Computed values

AuInSb2 (P-4m2); DFT-r2SCAN; formation energy per atom 0.0 eV/atom